Simulation summary

Compound & Space group & System & Method & Result \\
\hline
C$_5$Hf$_2$Nb$_2$V & R3m & - & DFT (PBEsol) & density of states within about 0.2 eV of the Fermi energy 0.361 states/eV per atom \\
Y4Ti3SnO14 & R-3m & +3% shear strain between [1-100] and [11-20] & r2SCAN meta-GGA & average nearest-neighbor distance 2.026 Å; shortest Sn–X distance (X in the first shell) 2.034 Å; maximum distance from Sn to its first-shell neighbors 2.064 Å \\